Within MACE-MPA-0 (machine-learned potential), Ti4Ni3Pt3 (No. 38) (1 + 1 superlattice) is found to have a bulk modulus of 150 GPa.
NbVFe (No. 123) (1 + 1 superlattice) was studied in SevenNet-0 (machine-learned potential), where its bulk modulus equals 188 GPa.
Within DFT (r2SCAN), KNaCu2Se2 (No. 164) is found to have a bulk modulus of 41 GPa.
Within DFT (r2SCAN), Cs2Zn2AsP (No. 187) (1 + 1 superlattice) is found to have a bulk modulus of 36 GPa.
CaPd2SnSi (No. 107) was studied in MACE-MPA-0 (machine-learned potential), where its bulk modulus equals 79 GPa.
Within PET-OMat-S (machine-learned potential), In2BrCl (No. 123) (1 + 1 superlattice) is found to have a bulk modulus of 16 GPa.
Within SevenNet-0 (machine-learned potential), SrNiRuSiGe (No. 115) (2 + 2 superlattice) is found to have a bulk modulus of 69 GPa.
C15 Laves phase TaV2 was studied in vdW-DF3-opt1, where its bulk modulus equals 211 GPa. In the lab, it shows a bulk modulus of 194 GPa (C15, 298 K).
SnPbMg2Se2Te2 (No. 156) (1 + 1 superlattice) was studied in PET-OMat-S (machine-learned potential), where its bulk modulus equals 27 GPa.
Within MACE-MPA-0+D3(BJ) (machine-learned potential), InGaAs2 (No. 156) (2 + 2 superlattice) is found to have a bulk modulus of 59 GPa.
Cu2C2N2SeS (Pm) (1 + 1 superlattice) was studied in DFT-PBEsol, where its bulk modulus equals 52 GPa.
LaCePt8 (P4/mmm) (1 + 1 superlattice) was studied in SevenNet-l3i5 (machine-learned potential), where its bulk modulus equals 165 GPa.
Within GAM, Pb2SeS (No. 123) (1 + 1 superlattice) is found to have a bulk modulus of 42 GPa.
HfSb2 (No. 129) was studied in hybrid DFT (HSE06), where its bulk modulus equals 96 GPa.
Within SevenNet-l3i5 (machine-learned potential), Sr2Al2Sn3 (C2/m) is found to have a bulk modulus of 36 GPa.
Hg4SeTe3 (P3m1) was studied in SevenNet-l3i5+D3(BJ) (machine-learned potential), where its bulk modulus equals 39 GPa.
Within DFT (r2SCAN), SrCaAg2As2 (P-3m1) is found to have a bulk modulus of 58 GPa.
Within DFT-PBEsol, ZnCdAs4 (F222) (1 + 1 superlattice) is found to have a bulk modulus of 50 GPa.
ScInO3 (No. 161) was studied in MACE-MPA-0 (machine-learned potential), where its bulk modulus equals 162 GPa.
Within PET-OMAD-S (machine-learned potential), rock-salt TaC (No. 225) is found to have a bulk modulus of 307 GPa. As measured, it has a bulk modulus of 330 GPa (298 K, isothermal).
Within MACE-MPA-0 (machine-learned potential), Hf3Zr3FeSe2 (No. 157) (2 + 2 superlattice) is found to have a bulk modulus of 147 GPa.
CeSnO4 (No. 166) (2 + 2 superlattice) was studied in DFT-PBEsol, where its bulk modulus equals 194 GPa.
Ti2Ni2SiGe (P21/m) (2 + 2 superlattice) was studied in DFT-PBEsol, where its bulk modulus equals 181 GPa.
FrKAg2Te2 (No. 164) was studied in PET-MAD-S 1.6 (machine-learned potential), where its bulk modulus equals 24 GPa.
Ag3Au3Sn2 (Pmn21) (2 + 2 superlattice) was studied in PET-MAD-S 1.6 (machine-learned potential), where its bulk modulus equals 84 GPa.
Within PET-MAD-S 1.6+D3(BJ) (machine-learned potential), KRbBr2F2 (Cmme) (2 + 2 superlattice) is found to have a bulk modulus of 25 GPa.
CsNaZn2AsP (No. 6) (2 + 2 superlattice) was studied in PET-OMat-S (machine-learned potential), where its bulk modulus equals 23 GPa.
MgZnC (No. 156) (3 + 3 superlattice) was studied in DFT-PBEsol, where its bulk modulus equals 116 GPa.
Within DFT (r2SCAN), BaSrO2 (P-6m2) (1 + 1 superlattice) is found to have a bulk modulus of 82 GPa.
Rb2HfF4Br2 (No. 12) was studied in PET-MAD-S 1.6+D3(BJ) (machine-learned potential), where its bulk modulus equals 18 GPa.
Within MACE-MPA-0 (machine-learned potential), Mg4Ag6InHg (P21/m) (2 + 2 superlattice) is found to have a bulk modulus of 62 GPa.
Within DFT-PBEsol, AlGaN2 (No. 160) (1 + 1 superlattice) is found to have a bulk modulus of 195 GPa.